Computed values

Task: estimate the HSE12s result for Ru5PdGa6 (Immm).
Answer: electronic DOS in a window of about ±0.4 eV centered on the Fermi energy 0.304 states/eV per atom

Task: estimate the r2SCAN result for a neutral Sr vacancy in SrRhGeSi2 (I4mm) (25-atom cell).
Answer: electronic DOS in a window of about ±0.4 eV centered on the Fermi energy 0.412 states/eV per atom

Q: What does PBEsol give for CoPt3Ni2 (Cmmm)?
A: The electronic DOS in a window of about ±0.4 eV centered on the Fermi energy is 1.326 states/eV per atom, the spin polarization P close to the Fermi level is -36.67 %, the G_Hill is 114.2 GPa, the modulus of elasticity (Hill average) is 297.8 GPa, the maximum site-projected spin moment is 1.927 μ_B and the ν_VRH is 0.304.

Q: What does r2SCAN give for a neutral Rh vacancy in Ba5RhAu2 (Pbam) (32-atom cell)?
A: The electronic DOS in a window of about ±0.4 eV centered on the Fermi energy is 0.768 states/eV per atom.

Q: What does HSE06 give for Y2IrGa3 (P6_3/mmc)?
A: The electronic DOS in a window of about ±0.4 eV centered on the Fermi energy is 0.229 states/eV per atom.

Q: What does r²SCAN+rVV10 give for a neutral Pt vacancy (14-fold site) in Mg2Pt6B (P4/mmm) (36-atom cell)?
A: The electronic DOS in a window of about ±0.4 eV centered on the Fermi energy is 0.483 states/eV per atom.

Task: estimate the MGGAC result for a Ge dopant on a Ga site (site 1 of 2) in BaSrGa2Al2 (P4mm) (1 in 8).
Answer: electronic DOS in a window of about ±0.4 eV centered on the Fermi energy 0.283 states/eV per atom

Task: estimate the PBEsol result for CaRuO3 (Cmcm).
Answer: electronic DOS in a window of about ±0.4 eV centered on the Fermi energy 0.682 states/eV per atom

Q: What does PBEsol give for Sn substituting for Al (4-fold site) in Ba5InAl5 (P-6m2) (1 in 15)?
A: The electronic DOS in a window of about ±0.4 eV centered on the Fermi energy is 0.652 states/eV per atom.

Q: What does rev-vdW-DF2 give for CdSnSeTe (R3m)?
A: The electronic DOS in a window of about ±0.4 eV centered on the Fermi energy is 0.200 states/eV per atom.

Task: estimate the HSE06 result for a neutral Hf vacancy (site 1 of 2) in HfTaNbN3 (P3m1) (48-atom cell).
Answer: electronic DOS in a window of about ±0.4 eV centered on the Fermi energy 0.174 states/eV per atom

Task: estimate the HSE06 result for a Se dopant on a Te site (site 4 of 6) in Ge3Bi2Te6 (Cm) (1 in 18).
Answer: electronic DOS in a window of about ±0.4 eV centered on the Fermi energy 0.147 states/eV per atom

Q: What does HSE06 give for neutral Si on the Ge site (site 5 of 5) in ordered Sn0.4Si0.1Ge0.5 (Cm) (30-atom cell)?
A: The electronic DOS in a window of about ±0.4 eV centered on the Fermi energy is 0.033 states/eV per atom.

Q: What does r2SCAN give for Sc3Zn4SnSi (P-6)?
A: The electronic DOS in a window of about ±0.4 eV centered on the Fermi energy is 0.372 states/eV per atom, the G_Hill is 63.69 GPa, the modulus of elasticity (Hill average) is 155.5 GPa, the formation energy referenced to the P-62m phases of Sc3Zn4Si2 and Sc3Zn4Sn2 is 5.581 meV atom⁻¹, the ν_VRH is 0.221 and the longitudinal sound velocity vl (polycrystalline) is 5.596 km/s.

Q: What does r2SCAN give for Sc2Co4MgZn (Amm2) (remark: doubtful: the cells may be in different spin or electronic states, so their differences needn't come from the stated change)?
A: The electronic DOS in a window of about ±0.4 eV centered on the Fermi energy is 0.733 states/eV per atom, the G_Hill is 66.25 GPa, the modulus of elasticity (Hill average) is 170.3 GPa and the formation energy referenced to the Cmcm phases of ScCo2Zn and ScCo2Mg is 44.78 meV atom⁻¹.

Q: What does optB88-vdW give for Ti2WAl (Fm-3m)?
A: The electronic DOS in a window of about ±0.4 eV centered on the Fermi energy is 0.689 states/eV per atom.

Q: What does r²SCAN+D3(BJ)-ATM give for a neutral O interstitial in Mg2Rh (Cmcm) (36-atom cell)?
A: The electronic DOS in a window of about ±0.4 eV centered on the Fermi energy is 0.288 states/eV per atom.

Q: What does r2SCAN give for RuCo2CuAl4 (P4/mmm)?
A: The electronic DOS in a window of about ±0.4 eV centered on the Fermi energy is 0.319 states/eV per atom.

Q: What does r2SCAN give for a Nb dopant on a Ti site (site 1 of 3) in Ti5Sn2 (C2/m) (1 in 20)?
A: The electronic DOS in a window of about ±0.4 eV centered on the Fermi energy is 1.035 states/eV per atom.

Task: estimate the HSE06 result for a neutral vanadium vacancy in HfTiV8Si6 (C2) (32-atom cell).
Answer: electronic DOS in a window of about ±0.4 eV centered on the Fermi energy 0.510 states/eV per atom

Task: estimate the r²SCAN+D3(BJ) result for ordered Mo0.75W0.25Te2 (Pm).
Answer: electronic DOS in a window of about ±0.4 eV centered on the Fermi energy 0.275 states/eV per atom and formation energy referenced to the P21/m phases of MoTe2 and WTe2 0.132 meV atom⁻¹

Q: What does r2SCAN give for alpha-diplatinum silicide?
A: The electronic DOS in a window of about ±0.4 eV centered on the Fermi energy is 0.252 states/eV per atom, the G_Hill is 79.42 GPa, the modulus of elasticity (Hill average) is 213.5 GPa, the stiffness matrix element C11 is 327.5 GPa, the stiffness matrix element C12 is 221.8 GPa and the stiffness matrix element C13 is 171.8 GPa.

Task: estimate the LDA result for an Ag dopant on a Cu site in stannite Cu2MnGeSe4 (1 in 8).
Answer: electronic DOS in a window of about ±0.4 eV centered on the Fermi energy 0.223 states/eV per atom, spin polarization P close to the Fermi level 13.85 %, total spin magnetic moment of the cell 19.08 μ_B and maximum site-projected spin moment 4.436 μ_B

Q: What does PBEsol give for Y3Cu2AgAl3 (P-6)?
A: The electronic DOS in a window of about ±0.4 eV centered on the Fermi energy is 0.576 states/eV per atom and the formation energy referenced to the P-62m phases of YAgAl and YCuAl is -3.763 meV atom⁻¹.